Simulation summary

* MgNiCr₄O₈ (space group F4̄3m, #216): rigid-ion Morse (force field) volume 10.5 Å³ per atom